Calculated properties

At the rev-vdW-DF2 level, MoO(CH₂CHCHCH₂)(ads) → Mo(CH₂CHCHCH₂)(ads) + O(ads) on the Mo(110) surface (remark: this method missed its lab check; close to its periodic image, so may depend on the cell's size; no saddle was found on the path) shows an activation energy along the proposed path, from the adsorbed reactant of 0.72 eV.